First-principles data

Formula	Space group	Case	Functional	Remark	Result
amorphous multicomponent oxide with In, Ga and Zn cations in a mole ratio of 1:2:1	-	H atom (neighbours Ga at 1.57 Å (which has 3 O); nearest O at 2.70 and 2.73 Å) at an O vacancy holding two H (charge +2; as one H on metal and a hydroxyl; the missing O was bonded to 2 Ga and 1 Zn; nearest metals Ga at 1.6 Å, Zn at 2.7 Å, Ga at 2.8 Å, Ga at 2.8 Å and Ga at 3.1 Å)	LAK on r2SCAN geometries	such values missed their lab check, which had only other elements; a learned potential made the glass	²H C_Q 0.072 MHz; EFG asymmetry parameter η 0.07
amorphous InGaO_x (In/Ga = 1/2)	-	O atom (bonded to 1 In and 2 Ga; 3.44 Å from the defect) at an O vacancy (charge 0; the missing O was bonded to 1 In and 2 Ga; nearest metals Ga at 1.2 Å, In at 2.2 Å, Ga at 2.6 Å, Ga at 2.8 Å and Ga at 3.5 Å)	r²SCAN	such values missed their lab check; a learned potential made the glass	C_Q (e²qQ/h) of ¹⁷O 5.06 MHz; EFG asymmetry parameter η 0.87
4H-SiC	P63mc	B on C's site next to B on Si's site, 4H polytype, charge 0, Cs symmetry, atom: the defect's B nearest to C, with 3 C as neighbours	r²SCAN	-	single-atom spring constant k_max along the stiffest direction with all other atoms clamped 22.3 eV/Å²; middle eigenvalue of the on-site force-constant matrix with all other atoms held fixed 21.4 eV/Å²; minimum principal value of the onsite force-constant tensor Φ_ii (all other atoms clamped) 13.7 eV/Å²
amorphous InZnO_x (In/Zn = 1/2)	-	Zn atom (bonded to 4 O at 1.94 to 2.02 Å), defect-free, quenched sample 3	HSE06 on r2SCAN geometries	such values missed their lab check; a learned potential made the glass	C_Q(⁶⁷Zn) 16.8 MHz
gaseous TaH2F	-	name: fluorodihydridotantalum	binary-encounter-Bethe (BEB) theory on G0W0 levels//ωB97X-D3(BJ)	not checked against measurements	peak value of the total electron ionisation cross-section Q_ion 7.61 Å²; electron energy E_max at peak ionization cross section 70 eV
wurtzite aluminium nitride	P63mc, #186	Na_Al defect, charge +2, spin 1, about C3v symmetry, nucleus: N with 4 Al at 1.86 to 1.90 Å, 2.86 Å from the atom with the most spin, mean of 6 alike	HSE	the ground state is unsure; may be spin-contaminated	p contribution to the site's PAW-sphere spin magnetisation 0.038 electrons
tetragonal ordered AlSb0.5As0.5	P-4m2, #115	K_Al defect, an ordered alloy, with the pure elements as reservoirs	r2SCAN+rVV10 with HSE06 band edges	not converged with the cell's size; not checked against measurements	formation energy ΔE_f with the Fermi level at the center of the bandgap 2.67 eV; ground-state defect charge for E_F − E_V = E_g/2 0.00 e
reactant-side complex (gas-phase protolysis, GaF3 + H2O2 → Ga(OOH)F2 + HF)	-	singlet	PBE0-D3(BJ)//ωB97X-D3(BJ)	not checked against measurements	ΔH(298 K) relative to separated reactants -98.2 kJ mol⁻¹
β-trisilicon tetranitride	-	nearest-neighbor Al_Si–v_N pair, on the N site with 3 Si neighbours at a mean 1.73 Å, net spin 0 μB at charge +2 and 1 μB at charge +1	HISS	one charge is never the lowest (negative U); such values missed their lab check	emission FWHM at 0 K for electron capture in charge state +2 0.64 eV
gaseous IrCp(py)	-	name: (cyclopentadienyl)(pyridine)iridium	binary-encounter-Bethe (BEB) theory on G0W0 levels//ωB97X-D3(BJ)	not checked against measurements	k_ion (Maxwellian electrons, k_BT = 2 eV) 1.9e-15 m³/s; k_ion (Maxwellian electrons, k_BT = 3 eV) 1.1e-14 m³/s; k_ion (Maxwellian electrons, k_BT = 5 eV) 5.9e-14 m³/s; k_ion (Maxwellian electrons, k_BT = 10 eV) 2.6e-13 m³/s
amorphous GaZnO_x (Ga/Zn = 1/2)	-	Zn atom (bonded to 4 O; to 5 O without the defect; 2.42 Å from the defect) at an O vacancy (charge +2; the missing O was bonded to 1 Ga and 3 Zn; nearest metals Ga at 2.1 Å, Zn at 2.3 Å, Zn at 2.4 Å, Zn at 2.5 Å and Zn at 3.2 Å)	r²SCAN	not checked against measurements; a learned potential made the glass; without the cell's charged background, about 0.2 eV higher per unit of positive charge; with the core hole its sign may differ	initial-state Zn 1s core-level shift (CLS) from the mean Zn binding energy in the defect-free film 0.18 eV; initial-state chemical shift of the Zn 1s XPS binding energy from the same atom's defect-free value 0.70 eV
the reaction AlBr2I* → AlBr2* + I* on Al-terminated D023-ZrAl3(110)	-	-	rev-vdW-DF2	this method puts whole depositions too far uphill	energy change of the surface reaction, each species adsorbed on its own -0.15 eV
Si(111) with every top Si atom bearing a single F	-	etch step (*Si)SiF3 + Br(g) → *Si• + SiBrF3(g) (Br• breaking the last Si-Si back bond; once the site has reacted with 2 F2), 1.15 nm² cell	rev-vdW-DF2//r2SCAN+rVV10	r2SCAN+rVV10 missed its lab check on barriers; an adsorbed atom starts beneath the surface; semilocal DFT tends to lower or remove radicals' barriers	activation energy from the adsorbed state 0.19 eV; reverse reaction barrier with the products still adsorbed 2.52 eV; max_(i<j) (E_j − E_i) along the reaction path, including desorption 0.32 eV
hydroxylated monoclinic ZrO2(-111), with 2.3 terminal OH, 2.3 bridging OH and 2.3 H2O per nm²	-	etch step *Zr + *OH + HF(g) + NH3(g) → *Zr-F + H2O(g) + NH3(g) (HF turning OH into H2O, with NH3 as the proton's relay), 1.33 nm² cell	rev-vdW-DF2//r2SCAN+rVV10	not checked against measurements; a better way to the gas may need less; a higher saddle may lie on the way; the saddle covers only a later part of the step	ΔE_overall (maximum of later-state minus earlier-state energy, incl. desorption) 1.79 eV
a single Ru adatom at a close-packed step of Ag(100)	-	-	transition-state theory on RPBE with r2SCAN+rVV10's prefactor	the same calculation in r2SCAN+rVV10 missed its lab check on barriers; the adatom is metastable, as it's lower once it enters or rearranges the surface; the prefactor is assumed, and may be tenfold off	rate constant k(25 °C) per path for descent of the step by the exchange mechanism 1.2e+09 s⁻¹; rate constant k(100 °C) per path for descent of the step by the exchange mechanism 6e+09 s⁻¹; rate constant k(250 °C) per path for descent of the step by the exchange mechanism 3.8e+10 s⁻¹; rate constant k(400 °C) per path for descent of the step by the exchange mechanism 1.1e+11 s⁻¹
unpassivated monoclinic WO3(001) surface	-	reaction MeOH → OMe* + H* (dissociative adsorption), 1.08 nm² cell	rev-vdW-DF2//r2SCAN+rVV10	not checked against measurements	pre-reaction adsorption energy, negative when bound -1.18 eV; overall reaction energy, from the separated reactants to the product -0.06 eV; energy change from the separated reactants to the product, at the best site located -0.30 eV
beryllium-doped Hf0.5Zr0.5O2 in the polar Pca2_1 phase, Be on 3.12% of cation sites with compensating V_O on 1.56% of O sites	-	clamped to the polar phase's (001) plane at -2% biaxial strain, in its own lowest orientation, one quasi-random Zr16Hf15BeO63 cell	HSE06 on r2SCAN+rVV10 geometries	not checked against measurements	computed bandgap energy (counting any defect levels) 5.47 eV
bare TiN(100)	-	ordered monolayer of the alcohol C10H5F17O (R-OH → RO* + ½ H2, R = 1H,1H,2H,2H-perfluorodecyl)	BEEF-vdW on rev-vdW-DF2 geometries	not checked against measurements; a small difference, which magnifies errors	grafting energy per additional molecule between grafting densities of 2.80 and 3.20 nm⁻² (negative = favourable) -1.7 eV; grafting energy per additional molecule between grafting densities of 3.20 and 3.74 nm⁻² (negative = favourable) -2.8 eV
amorphous multicomponent oxide with In, Ga and Zn cations in a mole ratio of 1:1:4	-	In atom (bonded to 5 O at 2.05 to 2.26 Å), defect-free, quenched sample 5	r²SCAN	such values missed their lab check, which had only other elements; a learned potential made the glass; the sign means little, as η is near 1	¹¹⁵In NMR quadrupolar coupling parameter C_Q -138 MHz; EFG asymmetry parameter η 0.94
cleavage of CH4* into CH3* and H* on CoAl(110) with Al/Co termination and 7.7 preadsorbed CH3 per nm²	-	0.91 nm² cell	RPBE//rev-vdW-DF2	the barrier may be too high, as the path starts above the reactants' lowest state; the program warned about an electronic state	transition-state energy relative to the adsorbed reactant 2.00 eV; E_TS relative to the gas-phase reactant 2.07 eV; transition-state destabilisation relative to the clean surface, both energies referenced to the gas (positive = less stable) 1.09 eV
amorphous InZnO_x (In/Zn = 5/1)	-	In atom (with a share of the trapped electrons; neighbours O at 2.13, 2.14 and 2.15 Å; nearest metal Zn at 2.65 Å; 4.02 Å from the defect) at interstitial H (charge -1; as a hydroxyl; nearest metals In at 2.5 Å, In at 2.6 Å, In at 2.6 Å, In at 2.8 Å and In at 2.9 Å)	HSE06 on r2SCAN geometries	such values missed their lab check, which had only other elements; a learned potential made the glass; it may ionize in a larger cell; metals trap two of the electrons, and in HSE06 such forms are almost never as stable as charge +1	¹¹⁵In NMR quadrupolar coupling parameter C_Q -347 MHz; EFG asymmetry parameter η 0.35
SnCl4···CH3C(O)OH reactant complex on the gas-phase protonolysis pathway to Sn(CH3C(O)O)Cl3 + HCl	-	singlet	ωB97X-D3(BJ)	-	length of the Sn–Cl bond that is cleaved in the reaction 2.33 angstrom; MBO of the Sn–Cl bond that breaks in the reaction 0.88; length of the H–O bond that is cleaved in the reaction 0.98 angstrom; MBO of the H–O bond that breaks in the reaction 0.90; Sn–O distance (bond formed in the reaction) 2.36 angstrom; Sn-O Mayer bond order (bond formed by the reaction) 0.29
pristine Cu(111)	-	Si atom (bonded to N and 3 C) of intact adsorbed trimethyl(pyrrolidino)silane, coverage 0.67 per nm²	r2SCAN ΔSCF on r2SCAN+rVV10 geometries	its lab check passed, but had no case like this	Si 2p3/2 core-level binding energy relative to E_F (calibrated against one experimental peak) 100.80 eV
SnF4(001)	-	ligand transfer F* + Sn(acac)2 → acac* + SnF(acac), which hands acac to a top Sn atom (originally bonded to 6 F), 1.65 nm² cell	HSE06-D3(BJ)//r2SCAN+rVV10	r2SCAN+rVV10 missed its lab check on barriers; a higher saddle may lie on the way; the saddle covers only a later part of the step; the saddle covers only part of the step	reverse reaction barrier with the products still adsorbed 0.21 eV
gas-phase ligand exchange Rh(hfac)(CO)2 + SiH3N(CH3)2 → Rh(N(CH3)2)(CO)2 + SiH3OC(CF3)(CHC(CF3)(O))	-	hfac: hexafluoroacetylacetonate	collision-limit rate theory on PBE0-D3(BJ)//ωB97X-D3(BJ)	not checked against measurements; no saddle was found, and the real rate may be far lower	common logarithm of an upper bound on the second-order rate coefficient in cm³ molecule⁻¹ s⁻¹ at 100 °C in the infinite-pressure limit -28.4; common logarithm of an upper bound on the second-order rate coefficient in cm³ molecule⁻¹ s⁻¹ at 200 °C in the infinite-pressure limit -24.1; common logarithm of an upper bound on the second-order rate coefficient in cm³ molecule⁻¹ s⁻¹ at 300 °C in the infinite-pressure limit -21.4; common logarithm of an upper bound on the second-order rate coefficient in cm³ molecule⁻¹ s⁻¹ at 400 °C in the infinite-pressure limit -19.4
interstitial Ru in amorphous TiSi2O6	-	charge -1, Fermi level at mid-gap, mean over cells' lowest sites	r²SCAN	not checked against measurements; a learned potential made the glass	E_sol (ref. bulk Ru) 5.17 eV; solution energy relative to a free Ru atom -1.11 eV
(0001) surface of GaN, three quarters of its topmost gallium atoms capped by NH2 and the remainder by NH3, after exchanging 8.6 NH2 per square nanometer for bromine	-	1.05 nm² cell	r2SCAN+rVV10	a rebuilt layer, which a real surface needn't reach; from a provisional projection; the polar slab has an unscreened field	mean ICOHP per Br–Ga bond, added Br with 1 Ga neighbours -6.13 eV; mean Br-Ga bond order (ICOBI) for added Br bonded to 1 Ga 0.85
α-cristobalite SiO2(101) slab with 4.9 single Si–OH groups per square nanometer of surface	-	reaction O-Si(SiCl3)Cl2* + glycol → O-Si(SiCl3)Cl(OCH2CH2OH)* + HCl (co-reactant's ligand exchange; following O-H* + Si2Cl6 → O-Si(SiCl3)Cl2* + HCl; the grafted Si is bonded to one O of the surface; SiCl3 = trichlorosilyl), 1.63 nm² cell	r2SCAN+rVV10	not checked against measurements	reactant E_ad (negative for exothermic adsorption) -1.11 eV; final-state energy with the by-product desorbed, referenced to the isolated reactants -0.42 eV; energy of reaction ΔE_r at the most favourable site studied (reactants and products both separated) -0.71 eV; net energy change for adsorption plus surface reaction, starting from separated reactants and excluding product desorption -0.93 eV; E_des of the gas-phase product 0.51 eV
amorphous multicomponent oxide with In, Ga and Zn cations in a mole ratio of 2:3:1	-	Zn atom (bonded to 4 O; 3.39 Å from the defect) at an O vacancy holding one H (charge -1; as H on metal; the missing O was bonded to 1 In and 2 Ga; nearest metals In at 1.8 Å, Ga at 1.8 Å, Ga at 2.4 Å, Zn at 2.8 Å and In at 2.9 Å)	r²SCAN	such values missed their lab check; a learned potential made the glass; metals trap two of the electrons, and in HSE06 such forms are almost never as stable as charge +1; the sign means little, as η is near 1	C_Q(⁶⁷Zn) -18.6 MHz; EFG asymmetry parameter η 0.94
bare Ru(0001) surface	-	band of the symmetric C-H stretch of CH3 bonded to In (2 modes per cell) at the reacting site after the step InMe3 → InMe2* + Me*, 1.0 nm² cell	GGA-PBEsol	such values missed their lab check in r2SCAN+rVV10; the product may have lower forms	intensity-weighted ⟨ν̃_harm⟩ 2951 cm-1
bare Pd(111)	-	Cl atom (bonded to 3 Pd of the surface) of the adsorbed product of the step WCl5 → WCl4* + Cl*, coverage 0.95 per nm²	PBEsol ΔSCF on r2SCAN+rVV10 geometries	not checked against measurements; the product may have lower forms	Cl 2p3/2 binding energy shift relative to Cl bonded to H in gas-phase HCl (work function of the adsorbate-free surface added) -3.88 eV
amorphous InGaZnO4 surface with 6.9 OH groups per nm²	-	band of the Al-O stretch of OH bonded to Al and In (2 modes per cell) at the reacting site before the step O-H* + O-AlMe2* → (O)2AlMe* + CH4 (earlier: AlMe3 monomer binds at O-H and loses Me as CH4), 1.2 nm² cell	r2SCAN+rVV10	one small patch, and a learned potential made the glass; noisy force constants	longitudinal Cartesian force constant between the bonded atoms 8.9 eV/Å²; contribution of the assigned motion to the band 38 %